Simulation summary

Crystal	Symmetry	Theory	Result
trigonal MnPtGeO6	P-31c	r2SCAN+U	electrons per atom (filled shells, Ge 4p) 0.9; band centre from the valence band top (filled shells, Ge 4p) -6.04 eV; electrons per atom (filled shells, O 2p) 4.9; band centre from the valence band top (filled shells, O 2p) -4.00 eV
orthorhombic Ca3In2Ge3	Cmcm	r2SCAN meta-GGA	mean Bader charge (Ca) 1.36 e; mean Bader charge (In) -0.13 e; mean Bader charge (Ge) -1.27 e